First-principles data

Q: What does ωB97M-V//ωB97X-D3(BJ) give for gaseous C2H5 (name: ethyl radical)?
A: The adiabatic ionization energy is 7.99 eV.

Task: estimate the ωB97M-V//ωB97X-D3(BJ) result for gaseous C4H2F5 (SMILES FC1[CH]C(F)(F)C1(F)F) (remark: not checked against measurements).
Answer: adiabatic ionization energy (the cation is rearranged) 8.03 eV

Q: What does CCSD(T)//ωB97X-D3(BJ) give for gaseous MnI2 (name: manganese diiodide) (remark: not checked against measurements)?
A: The adiabatic ionization energy is 9.58 eV and the adiabatic electron affinity is 1.52 eV.

Q: What does r2SCAN-D4//ωB97X-D3(BJ) give for gaseous CHF2CHF (name: 1,2,2-trifluoroethyl radical)?
A: The adiabatic ionization energy is 9.40 eV.

Q: What does ωB97M-V//ωB97X-D3(BJ) give for gaseous Si(allyl)Me2 (name: (allyl)dimethylsilicon) (remark: not checked against measurements)?
A: The adiabatic ionization energy is 5.86 eV.

Task: estimate the ωB97M-V//ωB97X-D3(BJ) result for gaseous InMe(NH2)2 (name: diamido(methyl)indium) (remark: not checked against measurements; a structure keeps a stray imaginary mode).
Answer: adiabatic ionization energy 8.18 eV

Q: What does ωB97M-V//ωB97X-D3(BJ) give for gaseous SiF2(Me-amd) (name: (N,N'-dimethylacetamidinato)difluorosilicon) (remark: not checked against measurements)?
A: The adiabatic ionization energy is 4.70 eV.

Task: estimate the PBE0-D3(BJ)//ωB97X-D3(BJ) result for gaseous CHClBrI (name: bromochloroiodomethane) (remark: not checked against measurements).
Answer: adiabatic ionization energy (the cation is rearranged) 9.39 eV, vertical electron affinity 0.43 eV, adiabatic electron affinity (the anion is in loosely held pieces) 1.59 eV and anion vertical detachment energy (the anion is in loosely held pieces) 3.32 eV

Q: What does PBE0-D3(BJ)//ωB97X-D3(BJ) give for gaseous IrOI2 (name: diiodooxoiridium) (remark: not checked against measurements; a ground state's spin is unsure)?
A: The adiabatic ionization energy is 8.79 eV.

Q: What does r2SCAN-D4//ωB97X-D3(BJ) give for gaseous SbCl3(PH3) (name: trichloro(phosphine)antimony) (remark: not checked against measurements; DFT may falsely share the charge between the ion's pieces)?
A: The adiabatic ionization energy (the cation is in loosely held pieces) is 8.79 eV.

Task: estimate the ωB97M-V//ωB97X-D3(BJ) result for gaseous CH3CH2CH2CH2P(O)OH (remark: not checked against measurements).
Answer: adiabatic ionization energy 7.02 eV

Q: What does B2GP-PLYP-D3(BJ)//ωB97X-D3(BJ) give for gaseous TiF3 (name: titanium trifluoride) (remark: not checked against measurements)?
A: The adiabatic ionization energy is 9.36 eV, the vertical electron affinity is 0.86 eV, the adiabatic electron affinity is 0.92 eV and the anion vertical detachment energy is 1.12 eV.

Q: What does PBE0-D3(BJ)//ωB97X-D3(BJ) give for gaseous AgI (name: silver monoiodide) (remark: not checked against measurements; includes a large, rough spin-orbit shift)?
A: The adiabatic ionization energy is 8.62 eV.

Q: What does PBE0-D3(BJ)//ωB97X-D3(BJ) give for gaseous TiCl4(PH3) (name: tetrachloro(phosphine)titanium) (remark: not checked against measurements; DFT may falsely share the charge between the ion's pieces)?
A: The adiabatic ionization energy (the cation is in loosely held pieces) is 9.22 eV.

Q: What does ωB97M-V//ωB97X-D3(BJ) give for gaseous MgBr2 (name: magnesium dibromide) (remark: not checked against measurements)?
A: The adiabatic ionization energy is 10.39 eV, the vertical electron affinity is 0.51 eV, the adiabatic electron affinity is 1.07 eV and the anion vertical detachment energy is 1.80 eV.

Task: estimate the ωB97M-V//ωB97X-D3(BJ) result for gaseous ZnBrI (name: bromoiodozinc) (remark: not checked against measurements).
Answer: adiabatic ionization energy 9.82 eV and adiabatic electron affinity 1.27 eV

Task: estimate the B2GP-PLYP-D3(BJ)//ωB97X-D3(BJ) result for gaseous FeBr(CO)4 (name: bromotetracarbonyliron) (remark: not checked against measurements; a ground state's spin is unsure).
Answer: adiabatic ionization energy 8.89 eV

Task: estimate the CCSD(T)//ωB97X-D3(BJ) result for gaseous CoF2Cl (name: chlorodifluorocobalt) (remark: not checked against measurements; a ground state's spin is unsure).
Answer: adiabatic ionization energy 11.95 eV

Task: estimate the ωB97M-V//ωB97X-D3(BJ) result for gaseous Zn(CH2tBu)Cl (name: chloro(neopentyl)zinc) (remark: not checked against measurements).
Answer: adiabatic ionization energy 9.26 eV, adiabatic electron affinity 0.25 eV and anion vertical detachment energy 1.25 eV

Q: What does ωB97M-V//ωB97X-D3(BJ) give for gaseous CF2CFCFCF (remark: not checked against measurements)?
A: The adiabatic ionization energy (the cation is rearranged) is 6.97 eV.

Q: What does PBE0-D3(BJ)//ωB97X-D3(BJ) give for gaseous GeFCl (name: chlorofluorogermylene) (remark: not checked against measurements)?
A: The adiabatic ionization energy is 10.62 eV, the vertical electron affinity is 0.95 eV, the adiabatic electron affinity is 1.17 eV and the anion vertical detachment energy is 1.37 eV.

Task: estimate the B2GP-PLYP-D3(BJ)//ωB97X-D3(BJ) result for gaseous Fe(dmbd) (name: (2,3-dimethylbutadiene)iron) (remark: not checked against measurements; spin-contaminated).
Answer: adiabatic ionization energy 6.13 eV

Q: What does ωB97M-V//ωB97X-D3(BJ) give for gaseous MoO2Cl(OiPr) (name: chloro(isopropoxo)dioxomolybdenum) (remark: not checked against measurements; the ion is at best metastable)?
A: The adiabatic ionization energy is 10.23 eV.

Q: What does ωB97M-V//ωB97X-D3(BJ) give for gaseous CH2ICF2 (remark: not checked against measurements)?
A: The adiabatic ionization energy is 7.67 eV.